Compound, Space group, System, Theory, Remark, Result
monoclinic C8H10P2, No. 14, at p = 2 GPa, r²SCAN+D3(BJ), -, lattice parameter a 6.199 angstrom; cell parameter along the b axis 7.182 angstrom; unit-cell parameter c 9.046 angstrom; D_calc 1.493 g/cm³; mean NN distance 1.174 angstrom; shortest H–X distance (X in the first shell) 1.091 angstrom
CdSn4Se5, I4/m, "+1.5% biaxial strain in the (001) plane, other dimensions held", DFT-PBEsol, -, E_strained − E_unstrained 4.759 meV per atom; average in-plane stress (σ_xx + σ_yy)/2 (tensile > 0) 2.082 GPa
trigonal BiSF, No. 156, -, PBEsol+D3(BJ), -, effective mass of electrons 0.47 mₑ
IrN2, P21/c, +0.5% uniaxial strain along [010], DFT-PBEsol, -, hole effective mass (harmonic mean over directions) 0.399 mₑ; E_strained − E_unstrained 0.554 meV per atom; stress along the uniaxial loading direction (positive for tension) 4.177 GPa
monoclinic Ba3SrMg2Si4O14, No. 8, +3% axial strain along [010] at fixed cross-section, hybrid DFT (HSE06), -, mean NN distance 1.831 angstrom; shortest Ba–X distance (X in the first shell) 2.664 angstrom; maximum first-shell bond length around barium 2.989 angstrom
cubic Pd7Ge, No. 225, ε_biax = -1.2% in the (001) plane, PET-OMat-S (machine-learned potential), -, mean atomic volume 15.2 Å3/atom
HfPd2Cu, I4/mmm, -, WC, -, D(E) averaged from about 0.2 eV below to about 0.2 eV above E_F 0.373 states/eV per atom; average Fermi velocity 5.410 10⁵ m/s
K3Ba6Bi2SbO3, C2/m, -, M06-SX, -, calculated E_gap 0.70 eV
HfZrTiNi4As3P, Pm, "+2% biaxial strain in the (001) plane, other dimensions held", DFT (r2SCAN), "doubtful: the average over energy may be far from the value at the Fermi level itself, and can even change the other way", D(E) averaged from about 0.4 eV below to about 0.4 eV above E_F 0.385 states/eV per atom
orthorhombic W2VSnS8, No. 44, ε_biax = -2.25% in the (010) plane, r²SCAN+D3(BJ), -, maximum first-shell bond length around sulfur 2.511 angstrom; strain perpendicular to the (010) plane 1.231 %
orthorhombic TiNb5NiPt, No. 25, -, DFT (r2SCAN), -, D(E) averaged from about 0.2 eV below to about 0.2 eV above E_F 0.764 states/eV per atom
NbMnIn, P63/mmc, -, MACE-MPA-0 (machine-learned potential), -, elastic stiffness constant C44 34.13 GPa; Voigt-Reuss-Hill Poisson ratio ν_VRH 0.357; longitudinal wave velocity of the polycrystalline aggregate 4.490 km/s; isotropic aggregate V_S 2.118 km/s; Debye temperature from elastic constants 272.5 K